{"formula": "low-density a-InGaZnO4 (ρ = 4.75 g/cm³)", "case": "In atom (neighbours O at 2.04 and 2.05 Å; nearest metal Zn at 3.19 Å; 2.96 Å from the defect) with the most spin in its sphere at an O vacancy holding one H (charge 0; as H on metal; the missing O was bonded to 2 In and 1 Ga; nearest metals Ga at 1.8 Å, In at 2.0 Å, In at 3.0 Å, Zn at 3.1 Å and In at 3.8 Å)", "xc": "HSE06 on r2SCAN geometries", "remark": "a learned potential made the glass; this form is never the stable one in HSE06", "integrated s spin density within the atom's PAW sphere [electrons]": 0.237, "on-site p spin magnetisation within the PAW radius [electrons]": 0.106, "on-site d spin population (PAW sphere) [electrons]": 0.005}
{"formula": "α-cristobalite SiO2(101) with 4.9 single silanols per nm²", "case": "F atom (bonded to Al) of intact adsorbed AlF3, coverage 0.61 per nm²", "xc": "HSE06 ΔSCF on r2SCAN+rVV10 geometries", "remark": "not checked against measurements", "F 1s binding energy shift relative to F bonded to Al in gas-phase AlF3 [eV]": -2.04}